At the DFT (PBE) level, CoGeNiSi (P21, No. 4) shows a lattice parameter a of 4.576 angstrom, a unit cell dimension b of 4.554 angstrom, a c lattice constant of 4.585 angstrom, a crystal density of 7.591 g cm⁻³, an avg. NN distance rNN of 2.369 angstrom and a β angle of the conventional unit cell of 90.51 degrees.
At the DFT (PBE) level, the Sn_{In} defect in chalcopyrite CuInSe2 (substitution level 1/8) shows a lattice parameter a of 5.886 angstrom, a c lattice constant of 11.84 angstrom, an avg. dopant–NN distance (4 neighbors) of 2.759 angstrom and a change in cell volume per atom of 0.780 %.
According to PBE+D3(BJ), Hf2S6Ti (C2/m, No. 12) has a lattice parameter a of 12.92 angstrom, a unit cell dimension b of 3.536 angstrom, a c lattice constant of 8.343 angstrom, a crystal density of 5.380 g cm⁻³, an avg. NN distance rNN of 2.475 angstrom and a β angle of the conventional unit cell of 104.6 degrees.
At the DFT (PBE) level, the Br_{S} defect in ordered HgS0.5Te0.5 (P-4m2, No. 115) (12.5% Br doping, -0.5% biaxial strain in the (001) plane) shows a lattice parameter a of 4.461 angstrom, a c lattice constant of 6.475 angstrom, an avg. dopant–NN distance (4 neighbors) of 3.122 angstrom and a change in cell volume per atom of 2.017 %.